The (100) surface of La6NiW2O13Cl5 (space group #2) was studied in r²SCAN+rVV10, where its ionisation energy equals 3.88 eV.
Within r²SCAN+rVV10, the (001) surface of Li4CuGa2SbS8 (space group #111) (remark: may be polar) is found to have a specific surface energy of 1.32 J/m².
Within r²SCAN, Tl9GaTi3O12 (space group #4) is found to have a net magnetic moment μ of 0.00 Bohr magnetons per atom.
Within r²SCAN, NbVO5 (space group #62) is found to have a G of 43 GPa and an elastic modulus of 115 GPa.
Within QSGW, Ge2NbOF7 (space group Pc) is found to have a QSGW direct band gap of 7.39 eV.
In16Mo7SeO48 (space group Cmmm) was studied in r²SCANh, where its calculated electronic band gap E_g with SOC included equals 2.15 eV and its crystal density equals 6.41 g/cc.
InVO2F4 (space group P-1) was studied in r²SCAN+rVV10, where its net magnetic moment μ equals 0.00 Bohr magnetons per atom.
LiGdMgN2 (space group #156) was studied in r²SCAN, where its ΔE_f equals -1.15 eV atom⁻¹.
zinc metasilicate ilmenite was studied in HSE06+D3, where its ΔE_f equals -2.35 eV atom⁻¹. In experiments on ZnSiO3 (phase not stated), the formation enthalpy is -294.6 kcal/mol (298 K).
K16N15ClO16F32 (space group #8) was studied in r²SCANh, where its mean atomic volume equals 15.9 Å^3/atom.
WRe3ON7H4 (space group #6) (scheme: MBD-FI, parts: layers) was studied in HSE06 without dispersion (on r²SCAN+rVV10's structures), where its HSE06 exfoliation energy without dispersion correction equals 90.2 meV Å⁻².
SrGaPO (space group R3m) was studied in HSE, where its calculated smallest direct gap equals 2.74 eV and its calculated electronic band gap E_g with SOC included equals 2.59 eV.
The (10-10) surface of NiPt3Sn4 (space group P-3m1) (no spin) was studied in GGA-PBEsol, where its workfunction equals 4.42 eV.
Within r²SCAN+rVV10, against HSE06's band edges, P on S's site in LiAgSiS3 (space group P21/c) is found to have a distance of the deepest charge transition level from the closer band edge of 1.36 eV, an acceptor level above the VBM of 1.36 eV and a classical capture barrier height in the configuration coordinate diagram of 3.48 eV.
Within r²SCAN, ZnGa17N18 (space group #8) is found to have a mean atomic volume of 11.4 Å^3/atom.
Within HSE, B2CS (space group Pmc21) is found to have a calculated E_g of 1.84 eV.